According to PW91, Ba2AgInO4 in P4/mmm has a mean electron effective mass of 0.27 electron masses.
At the r2SCAN+D3(BJ) level, tetragonal bismuth oxybromide in P4/nmm shows a mean electron effective mass of 0.37 electron masses.
At the GFN1-xTB (tight binding) level, Ti3SiO8 in Cmmm (+2.4% [010]/[100] shear strain) (remark: doubtful) shows a mean electron effective mass of 3.06 electron masses.
According to PBEsol, Na2La2Hf3O10 in I4/mmm (at 2 gigapascals) has a mean electron effective mass of 0.77 electron masses.